Computed values

We ran transition-state theory on r²SCAN+rVV10 on the reaction Mo(PhEt)2 → Mo(PhEt)* + PhEt (Mo(PhEt)2 = bis(ethylbenzene)molybdenum) on amorphous SiO₂ with 4.1 OH/nm² (1.45 nm² supercell, gas pressure 10 Pa) (remark: this method missed its lab check on sticking probabilities; a lower path may exist; from a constrained structure, not a true saddle; one patch of a glass that a learned potential made; the slab has a lower form; with estimated vibrations) and found that its base-10 logarithm of the Arrhenius A factor for reaction from the adsorbed precursor state in s⁻¹ at 250 °C is 12.2 and its common logarithm of the forward reaction rate coefficient (per second, from the adsorbed state) at 250 °C is -9.9.